Calculated properties

According to MN12-SX, CsRbAgSb (Ama2) (+3% biaxial strain in the (001) plane) has a calculated smallest direct gap of 1.197 eV.

At the PBEsol level, InSeS (P21/c) (remark: without LO-TO splitting) shows an ω_max(Γ) of 331 1/cm.

At the GW (G₀W₀@r2SCAN) level, LiSbTe2 (R-3m) shows a calculated band-gap energy of 1.22 eV.

At the r2SCAN+SOC level, MgPb3SnS5 (R3m) (remark: doubtful: the gap is so narrow that the bands may be crossed or inverted) shows a calculated band-gap energy of 0.06 eV.

According to r2SCAN, HgMg3S2Se2 (Pmm2) has a formation energy of -1.22 eV/atom.

According to r2SCAN, GaAlAsSb (Pmc21) has a formation energy of -0.36 eV/atom.

At the r2SCAN level, ordered In0.6Al0.4P (I-4m2) (-1% biaxial strain in the (001) plane) shows a lattice constant a of 4.009 Å, a lattice parameter c of 29.00 Å, a crystal density of 3.942 g/cm3, a mean distance to the closest neighbouring atom of 2.459 Å, a min. In–1NN distance of 2.526 Å and a first-shell In bond distance (max.) of 2.537 Å.

At the MS-PBEl level, NaLiCs2S2 (C2/m) shows an electron effective mass m* of 0.36 mₑ.

At the HSE03 level, Y4CS2 (Cmmm) shows a calculated band-gap energy of 0.00 eV.

According to r2SCAN, HgGe2Sn2Te5 (Imm2) has a crystal density of 6.915 g/cm3, a mean distance to the closest neighbouring atom of 2.989 Å, a lattice constant a of 4.344 Å, a b-axis length of 6.091 Å, a lattice parameter c of 22.17 Å and a mean bond length between the Ge site and its 6 nearest neighbours of 3.039 Å.

According to N12, Na2TlInBr4 (P2/m) (-3% uniaxial strain along [100]) has an elastic strain energy of 1.728 meV atom⁻¹ and a uniaxial tensile stress (negative in compression) of -0.488 GPa.

At the LDA level, ScB4N5 (I-4m2) shows an electronic density of states near the Fermi level (within about 0.2 eV) of 0.218 states/eV per atom.